formula	symmetry	case	functional	remark	result
Sr3LaPd4	P4/mmm, tetragonal	neutral lanthanum-site vacancy, 32-atom host supercell	GGA-PBEsol	-	N(E) within ~0.4 eV of EF 0.371 states/eV per atom
ThRhSb	F-43m, cubic	(110) slab, slab thickness = 9.4 Å	r²SCAN	-	surface energy σ 1.2 J/m²
BaMn2Ge2	I4/mmm, tetragonal	(100) slab, slab thickness = 4.0 Å	PBEsol+SOC	-	surface energy σ 1.2 J/m²
GaTe (gallium monotelluride)	R-3m, rhombohedral	-	HSE06+D3(BJ)	doubtful: differences from other cells or methods may come from unequal k-meshes, smearings or other settings	isotropic shear modulus μ (Hill approximation) 21.42 GPa; polycrystalline Young's modulus (Hill) 52.47 GPa
SrAl12	C2/m, monoclinic	substitutional germanium on the aluminum site (site 3 of 3), substituted fraction x = 1/24	GGA-PBEsol	-	energy of substitution 0.1 eV
MoSi2-type Au2Al	-	-	AM05	-	N(E) within ~0.4 eV of EF 0.231 states/eV per atom
TiNi4Al5	P4/mmm, tetragonal	(101) slab, slab thickness = 11.2 Å	r²SCAN	-	mean nearest-neighbour distance 2.463 Å; geometric slab thickness excluding atomic radii 10.45 Å; shortest interatomic distance 2.350 Å
Sc5AuAl4	P4/mmm, tetragonal	(110) slab, slab thickness = 9.5 Å	BEEF-vdW	-	N(E) within ~0.2 eV of EF 0.821 states/eV per atom
Ca3Ag2Zn	P4/mmm, tetragonal	(101) slab, slab thickness = 10.3 Å	r2SCAN+SOC	-	N(E) within ~0.2 eV of EF 0.665 states/eV per atom
ordered In0.25Al0.75P0.5As0.5	P3m1, trigonal	neutral arsenic-site vacancy (next to 4 Al), 32-atom host supercell	GGA-PBEsol	doubtful: the moment doesn't fit the electron count, so bands are partly filled on this k-mesh	total spin magnetic moment of the cell 0.778 Bohr magnetons; highest spin magnetic moment among all atomic sites 0.065 Bohr magnetons
CoNi2Zn	I4/mmm, tetragonal	(100) slab, slab thickness = 5.3 Å	MACE-MPA-0 (machine-learned potential)	-	surface energy σ 1.9 J/m²
NaGaAs	C2/m, monoclinic	(001) slab, slab thickness = 14.2 Å	GGA-PBEsol	-	surface energy σ 0.2 J/m²
ScNi	-	(110)-cut slab, approximately 9 Å thick, with Cu on the outermost Ni sites	r²SCAN	-	N(E) within ~0.2 eV of EF 0.934 states/eV per atom
VZn5Pt3	Imm2, orthorhombic	-	HISS	doubtful: the cell isn't fully relaxed	V/N 14 Å³/atom
LaRhNiP2	P4/nmm, tetragonal	-	r2SCAN+rVV10	-	N(E) within ~0.2 eV of EF 0.347 states/eV per atom
Ta3W2Mo3	Immm, orthorhombic	(100) slab, slab thickness = 6.4 Å	GGA-PBEsol	doubtful: the cells may differ in a second way, such as a distortion that only some of them made, so their differences needn't come from the stated change	N(E) within ~0.2 eV of EF 1.191 states/eV per atom
InAl4PSb4	I-4	-	GGA-PBEsol	-	computed minimum direct band gap 1.296 eV
ordered Hf0.25Zr0.5Ti0.25SiO4	P-4m2, tetragonal	-	HSE06	-	V/N 11 Å³/atom
FePd3Cu	Cmcm, orthorhombic	(110) slab, slab thickness = 7.6 Å	PET-OMat-S (machine-learned potential)	-	surface energy σ 1.8 J/m²
YRu2Ga2C	P4/mmm, tetragonal	substitutional copper on the ruthenium site, substituted fraction x = 1/8	r2SCAN+rVV10	-	energy of substitution 1.5 eV
MgCrF6	P312, trigonal	neutral fluorine self-interstitial, 24-atom cell, chemical potentials of the pure elements	r2SCAN+rVV10	doubtful: it includes the strain energy of another functional's geometry	formation energy 1.5 eV
ordered In0.6Ga0.4P0.4Sb0.6	Cm, monoclinic	neutral antisite gallium on the phosphorus sublattice (next to 4 In), 30-atom host supercell	GGA-PBEsol	doubtful: the moment doesn't fit the electron count, so bands are partly filled on this k-mesh	total spin magnetic moment of the cell 0.523 Bohr magnetons; highest spin magnetic moment among all atomic sites 0.061 Bohr magnetons
PbPdO2 (lead palladium oxide)	Imma, orthorhombic	neutral lead-site vacancy, 32-atom cell, chemical potentials of the pure elements	GGA-PBEsol	-	formation energy 2.9 eV
Ba3ZnHgP4	Cm	-	PET-OMAD-S (machine-learned potential)	-	V/N 26 Å³/atom
Co5Si3	P63/mcm, hexagonal	substitutional aluminum on the cobalt site (8-fold site), substituted fraction x = 1/20	HISS	doubtful: the cell isn't fully relaxed	N(E) within ~0.4 eV of EF 0.127 states/eV per atom; spin polarization near the Fermi level 23.32 %; total spin magnetic moment of the cell 22.06 Bohr magnetons; highest spin magnetic moment among all atomic sites 1.568 Bohr magnetons
NbVCrCo	I4/mmm, tetragonal	-	PBEsol+DMFT	-	largest local d moment surviving at long times in the paramagnet 0.518 Bohr magnetons; largest unscreened (instantaneous) d-shell local moment 1.918 Bohr magnetons; quasiparticle mass enhancement factor m*/mb 1.552
Ba2GeO2Te2	P21/m	(010) surface, 12.8 Å film	HSE03	-	computed band gap Eg 2.0 eV
K2TeIBr3	Fmm2, orthorhombic	-	GGA-PBEsol	-	polycrystalline longitudinal sound velocity 2.196 km/s; transverse acoustic velocity vT in polycrystalline form 1.206 km/s; Debye temperature from elastic constants 120.2 K
FeCr2Se4	C2/m	(110) surface, 13.6 Å film	r²SCAN	-	magnetic moment per atom 1.2 Bohr magnetons per atom
Pt2SnSb3	Pm, monoclinic	-	GGA-PBEsol	-	N(E) within ~0.4 eV of EF 0.269 states/eV per atom; isotropic shear modulus μ (Hill approximation) 46.76 GPa; polycrystalline Young's modulus (Hill) 123.1 GPa; Poisson's ratio from the Hill-averaged bulk and shear moduli 0.316
ordered NbW0.5Mo0.5S4	Pm, monoclinic	substitutional antimony on the niobium site (site 1 of 2), substituted fraction x = 1/4	r2SCAN+D3(BJ)	-	N(E) within ~0.4 eV of EF 0.338 states/eV per atom
Al2BAs3	Imm2, orthorhombic	neutral boron-site vacancy, 30-atom host supercell	HSE06	-	computed max. energy gap near EF 1.276 eV; computed energy of the lowest unoccupied state relative to the highest occupied state 0.000 eV